Computed values

- CoAu3 (space group R-3m, no. 166): PBEsol atomic volume 15.6 Å³/atom